DFT results

r2SCAN+D3(BJ) gives Zr2SnAsTe2 in P-4m2 a formation energy of -0.90 eV per atom.
r2SCAN+SOC predicts that γ-germanium nitride in Fd-3m has a formation energy of -0.06 eV per atom. When Ge3N4 (phase not stated) is measured, the formation enthalpy is -15.1 kcal/mol, or -0.0935 eV/atom (298 K).
DFT-PBEsol predicts that CdHgBe2Te4 in P3m1 has a lowest optical phonon at the zone centre (negative if imaginary) of 18.85 cm⁻¹.
DFT (LDA) predicts that LaY2Cu in P4mm has a lowest optical phonon at the zone centre (negative if imaginary) of 70.90 cm⁻¹.